Simulation summary

Task: estimate the r²SCAN-D4/SMD//B3LYP-D4 result for aqueous HF attack on the Si-H bond of Si(SiH3)F2-H, a cluster model of silicon, in the presence of H3O⁺ (3 further explicit waters, etchant at 1 mol/L, its parts already together, associative path) (remark: this method missed its lab check).
Answer: effective activation Gibbs energy at 25 °C (maximum rise above the lowest preceding minimum, reactants included) 49.6 kJ/mol and per-bond log10 TST rate (rate in s⁻¹) for 1 M preassociated etchant at T = 25 °C 4.1

Task: estimate the PBEsol on rescaled r²SCAN geometries result for the Al_Mo-H_i pair in cubic Mo (space group Im-3m) (108-site supercell) (remark: not checked against measurements; only an order of magnitude, with no vibrational entropy).
Answer: log₁₀ K_pair at 100 °C (dilute-limit equilibrium ratio of pair concentration to the product of isolated-solute concentrations, all per host atom) 2.2 and log₁₀ K_pair at 400 °C (dilute-limit equilibrium ratio of pair concentration to the product of isolated-solute concentrations, all per host atom) 1.7

Task: estimate the r²SCAN result for an O atom (bonded to 3 In and 1 Ga at 1.88 to 2.42 Å) in amorphous oxide with a metal composition of In:Ga:Zn = 5:1:3 (defect-free, quenched sample 5) (remark: such values missed their lab check; a learned potential made the glass).
Answer: electric quadrupole coupling constant C_Q of the O-17 nucleus 2.85 MHz and η (EFG) 0.79

Task: estimate the ωB97M-V/SMD//B3LYP-D4 result for the first transition state in the aqueous cleavage of the Sc-O bond of Sc(OH)F(H2O)-OSc(OH)2(H2O) (a cluster model of Sc2O3) by H2O2 (keeping its O-O bond) (3 further explicit waters, etchant at 1 mol/L, a path on which the metal first binds the new group; at this point: Sc-O forms).
Answer: Wiberg index of the scissile Sc–O bond to the leaving group 0.53, IAO atomic charge at the Sc centre 1.41 e, IAO charge on the leaving O -0.84 e and Wiberg bond index (WBI) for the incipient Sc–O bond 0.09

Task: estimate the rev-vdW-DF2 result for Ir-doped stepped Ru(10-15) (one substitutional dopant in the top plane).
Answer: height h of Ir above the top atoms of the bare surface 0.03 angstrom, distance of Ir from the ideal lattice position 0.03 angstrom, shortest d(Ir–Ru) 2.55 angstrom, net charge on iridium (Bader partitioning) -0.39 e and maximum displacement of the host atoms 0.02 angstrom

Q: What does RPBE-D3//r²SCAN+rVV10 give for AsH3 adsorption on fluorinated rutile-phase SnO2(110) (4.7 F_t and 4.7 F_br per nm²) (coverage 0.78 per nm², intact) (remark: not checked against measurements; depends on the slab's thickness)?
A: The adsorption energy, negative when adsorption is favourable is -0.40 eV.

Q: What does HSE06 give for a nickel dopant on an yttrium site (Ni_Y) in cubic Y2O3 (space group Ia-3) (on the Y site with 6 O neighbours at a mean 2.28 Å, net spin 2 μB at charge -1 and 1 μB at charge -2, in a metastable form at charge -2) (remark: a real capture probably passes through an excited state; one vibration describes it poorly; such barriers missed their lab check, and real ones can be far lower)?
A: The classical barrier for electron capture at charge state -1 (configuration-coordinate diagram) is 0.20 eV.

Task: estimate the r²SCAN result for a Ga atom (neighbours O at 1.83, 1.85 and 1.86 Å; nearest metal Zn at 2.70 Å; 1.56 Å from the defect) with the most spin in its sphere at an O vacancy with one H 3.4 Å away (charge 0; as H on metal; the missing O was bonded to 1 Ga and 3 Zn; the metals nearest to the vacant site are Ga at 1.6 Å, Zn at 1.9 Å, Zn at 2.4 Å, Zn at 2.5 Å and Zn at 3.3 Å) in non-crystalline Ga-Zn oxide of metal composition Ga:Zn = 1:5 (remark: a learned potential made the glass; the structure isn't a minimum in HSE06; this form is never the stable one in HSE06).
Answer: s-channel spin population in the atom's projector augmented-wave sphere 0.065 electrons, on-site p spin magnetisation within the PAW radius 0.104 electrons and d spin density integrated over the atom's PAW sphere 0.011 electrons

Task: estimate the r²SCAN+rVV10//rev-vdW-DF2 result for the dissociation of adsorbed Co(CO)3(NO) into adsorbed Co(CO)3 and NO on Si-terminated CoSi2(111) with 5.4 preadsorbed I atoms per nm² (1.12 nm² cell) (remark: the same calculation in rev-vdW-DF2 missed its lab check on clean surfaces' barriers; the clean surface's value is doubtful; only an estimate, as no saddle converged).
Answer: transition-state destabilisation relative to the clean surface, both energies referenced to the gas (positive = less stable) 0.73 eV

Task: estimate the DD-r²SCAN result for an oxygen–vacancy defect pair (O_As–V_Ga) in GaAs (net spin 1 μB at charge -1 and 0 μB at charge -2) (remark: such values missed their lab check).
Answer: structural relaxation energy of the q = -1 state from the atomic positions of the q = -2 state 0.13 eV, Huang–Rhys factor in charge state -1, starting from the geometry of charge state -2 11, effective phonon energy ħΩ in charge state -1, along the -1/-2 configuration coordinate 11 meV, structural relaxation energy of the q = -2 state from the atomic positions of the q = -1 state 0.22 eV, Huang–Rhys factor in charge state -2, starting from the geometry of charge state -1 16 and effective phonon energy ħΩ in charge state -2, along the -1/-2 configuration coordinate 13 meV

Task: estimate the r²SCAN + T-matrix and Boltzmann transport result for a barium dopant on a carbon site (Ba_C) in 4H-SiC (4H polytype, hexagonal (h) C site, charge +2, 2 unpaired electrons, no free-carrier scattering, 1e20 defects/cm³, averaged over directions) (remark: this method missed its lab check on dopants that give free carriers; leaves out scattering by the defect's spin or reorientation).
Answer: lattice thermal conductivity at 300 K with defect scattering from the mass difference only 148 W/(m·K)

Task: estimate the RPBE result for S diffusion along the Σ7 (321)[-111] symmetric tilt grain boundary in fcc Ir (remark: the same calculation in r2SCAN missed its lab check).
Answer: segregation energy relative to the most stable site in bulk Ir (negative = favourable) -1.82 eV